First-principles data

Crystal, Case, Method, Remark, Result
diamond cubic silicon, "hydrogen–oxygen defect pair (Hᵢ–Oᵢ), q = -1", r²SCAN, such values missed their lab check; one k-point can split like atoms by about 0.3 eV; the frozen core may make Si's shifts 10 to 20% too large, average change in silicon 2p binding energy from its perfect-crystal value for 3 atoms 4.0 Å from the defect center (initial-state approximation) -0.30 eV; average change in silicon 2p binding energy from its perfect-crystal value for 3 atoms 4.5 Å from the defect center (initial-state approximation) -0.41 eV
gaseous As(NMe2)2, name: bis(dimethylamido)arsenic, ωB97M-V without VV10//ωB97X-D3(BJ), -, μ_tot 0.64 D